Computed values

Calculations on an O atom (bonded to H and C) of intact adsorbed acetic acid on clean Ir(111) surface (surface coverage 0.98 nm⁻²) with r2SCAN on r2SCAN+rVV10 geometries yield a Bader charge of O (ground state) of -1.22 e, a Bader charge of O (with the core hole, counting its charge) of -0.78 e and an adsorbate's gain of Bader electrons with the core hole (which overstates the charge transfer) of 0.55. Calculations on wurtzite AlN with Ca on 16.7% of the cation sites and Ta on 8.33% of the cation sites (stress-free, one quasi-random Al36Ca8Ta4N48 cell, single domain) with LDA (remark: not checked against measurements) yield an elastic constant C11 of 284 GPa, an elastic constant C12 of 131 GPa, an elastic constant C13 of 119 GPa, an elastic constant C33 of 237 GPa and an elastic constant C44 of 80 GPa. Calculations on $\mathrm{As_{i}}$ in aluminium antimonide with DD-RSH-CAM yield a distance from the As atom to its nearest neighbour, Al (charge +1) of 2.64 Å, a distance from the As atom to its nearest neighbour, Al (charge 0) of 2.40 Å and a distance from the As atom to its nearest neighbour, Al (charge -1) of 2.34 Å. Calculations on an O vacancy near the interface of amorphous SiO2 on amorphous InGaZnO4 (0.7 Å into the amorphous InGaZnO4 from interface 2, total charge +1, reaction: H in the O vacancy → the vacancy + H on a nearby anion) with HISS (remark: one path at one site in one model; the products have a lower arrangement; not checked against measurements) yield a reverse barrier of 1.04 eV. With transition-state theory on ωB97M-V//r2SCAN+rVV10, we obtain for the reaction [C6H4N3]* + HfCp(NMe2)3 → NMe2* + [C6H4N3]Hf(C5H5)(NMe2)2 (HfCp(NMe2)3 = (cyclopentadienyl)tris(dimethylamido)hafnium) at a full inhibitor layer of benzotriazole (bound by benzotriazole + NH2* → C6H4N3* + NH3; 3.4 per nm²) on amorphous Si$_{3}$N$_{4}$ surface with 4.3 NH$_{2}$ nm⁻² and 4.3 NH nm⁻² (1.16 nm² supercell, gas pressure 10 Pa) (remark: not checked against measurements; from a constrained structure, not a true saddle; its edge-sharing tetrahedra may be unusually reactive; one patch of a glass that a learned potential made; the final products' energy is unknown; the slab has a lower form; with estimated vibrations) a log10 of the net rate per site in s⁻¹, ignoring competing reactions (150 °C) of -53.3, a log10 of the net rate per site in s⁻¹, ignoring competing reactions (250 °C) of -43.9 and a log10 of the net rate per site in s⁻¹, ignoring competing reactions (350 °C) of -37.6. With ωB97X-D3(BJ), we obtain for gaseous Hf(NMe2)2(OEt)⁺ (singlet, cation of: bis(dimethylamido)(ethoxo)hafnium) a shortest Hf-N distance (center to ligand) of 1.969 Å, a longest Hf-N distance (center to ligand) of 1.989 Å, a Hf-O distance of 1.881 Å, a N-Hf-N angle of 112 degrees, a smallest N-Hf-O angle of 110 degrees and a largest N-Hf-O angle of 113 degrees. Calculations on HCOOH(a) → HCO(a) + OH(a) on Mo(110) precovered with 2.7 × 10¹⁴ CH$_{2}$CHCH$_{2}$/cm² (periodic surface cell of 1.12 square nanometres) with RPBE//rev-vdW-DF2 yield a reverse activation barrier from the separately adsorbed products of 1.79 eV, an energy of the transition state relative to the gas-phase reactant of 0.04 eV and an energy of the transition state less that on the clean surface, both relative to the gas of 0.50 eV. Calculations on 1,2,4-triazole adsorbed on amorphous Si2N2O with 1.7 NH2, 3.4 OH and 3.4 NH per nm² (molecular adsorption, coverage 0.85 nm⁻²) with r2SCAN+rVV10 (remark: one small patch, and a learned potential made the glass; the surface is metastable, as it has a lower form) yield a deformation energy of the surface of 0.27 eV, a deformation energy of the adsorbate of 0.04 eV, an interaction energy of the deformed adsorbate and surface of -1.17 eV and a nonlocal dispersion term of the adsorption energy of -0.19 eV. Calculations on one Sb atom on free-standing monolayer 1H-WS2 with two S vacancies, one in each face and as close as they can be (where it lands) with r2SCAN+rVV10 (remark: this method missed its lab check) yield a distance from the sheet's mid-plane of 2.22 Å. With harmonic transition-state theory on optB88-vdW//rev-vdW-DF2, we obtain for the surface dissociation step Al(CH$_{2}$CHCH$_{2}$)Cl* + * → Al(CH$_{2}$CHCH$_{2}$)* + Cl* on Al/Co-terminated CoAl(110) (remark: the same calculation in rev-vdW-DF2 missed its lab check on barriers) a log10 of the forward rate constant in s⁻¹ (200 °C) of 8.6, a log10 of the forward rate constant in s⁻¹ (300 °C) of 9.2, a log10 of the forward rate constant in s⁻¹ (400 °C) of 9.6 and a log10 of the backward rate constant in s⁻¹ (300 °C, per site at unit coverages) of 11.3. Calculations on the $\mathrm{Li_{Zn}}$–$\mathrm{N_{O}}$ complex in indium gallium zinc oxide (P2/m, #10) (Ga and Zn ordered in rows, charge +1, spin 1/2, on the O site with 2 Ga and 2 Zn at a mean 2.03 Å, about C1 symmetry, nucleus: O with 1 N at 1.35 Å and 1 In at 2.16 Å, 1.35 Å from the atom with the most spin) with HSE06 (remark: this charge is never the stable one) yield an isotropic ¹⁷O hyperfine coupling a of -35.8 MHz, an axial ¹⁷O hyperfine coupling b (A∥ = a + 2b) of -63.3 MHz, a quadrupole coupling eQVzz/h of ¹⁷O of -11.1 MHz, a field-gradient asymmetry η of 0.84, a net spin on the atom (in its Voronoi cell) of 0.361 electrons and a net s spin on the atom (in its PAW sphere) of 0.007 electrons. Calculations on the gas-phase ion-pair formation e⁻ + TiCp(NH2) → TiCp⁺ + NH2⁻ + e⁻ with CCSD(T)//ωB97X-D3(BJ) (remark: not checked against measurements) yield a thermochemical threshold energy at 0 K of 9.20 eV. Calculations on single In atom on freestanding pristine monolayer 1H-MoTe$_{2}$ (activated state for permeation through the membrane) with r2SCAN+rVV10 yield a deformation energy of the sheet of 4.01 eV. With r2SCAN with a full core hole, we obtain for an O atom (neighbours Ga at 1.83 Å (which has 4 O), Zn at 1.91 Å (4 O), Zn at 1.94 Å (4 O), Zn at 2.50 Å (5 O)) in amorphous 1:1:2 indium-gallium-zinc oxide (quench 1, defect-free, rearranged to lower energy, 1 eV broadening, energies calibrated to expt. ZnO peak) (remark: such values missed their lab check; a learned potential made the glass) an onset of the O K-edge absorption (where the cross-section reaches 0.25 Mb) of 532.52 eV, a centroid of the O K-edge absorption (over 528 to 548 eV) of 538.59 eV, a peak energy of the O K-edge absorption (1st of 4 peaks) of 534.6 eV, a peak energy of the O K-edge absorption (2nd of 4 peaks) of 536.6 eV, a peak energy of the O K-edge absorption (3rd of 4 peaks) of 544.0 eV and a peak energy of the O K-edge absorption (4th of 4 peaks) of 547.2 eV. Calculations on an N atom (in N2, which has no bond to the surface; bonded to N; one of 2 alike) of reacted N2O (split into N2 (with no bond to the surface) and O (on Si)) on 2×1-reconstructed Si(100) slab with both atoms of every dimer singly Cl-terminated (surface coverage 0.85 nm⁻²) with r2SCAN on r2SCAN+rVV10 geometries (remark: other products may be lower; less sure, as electrons probably drifted into a level that the hole pulls down; a charge-transfer final state, so the main line may lie higher) yield a Bader charge of N (with the core hole, counting its charge) of -0.57 e and an adsorbate's gain of Bader electrons with the core hole (which overstates the charge transfer) of 0.54. With DD-RSH-CAM, we obtain for $\mathrm{Zr_{Ca}}$ in fluorite calcium difluoride (remark: less sure for a partly filled d or f shell; the host's gap may be too wide) a transition level above valence band (+2/+1) of 8.89 eV, a transition level below conduction band (+2/+1) of 4.45 eV, a transition level above valence band (+1/0) of 10.43 eV and a transition level below conduction band (+1/0) of 2.92 eV.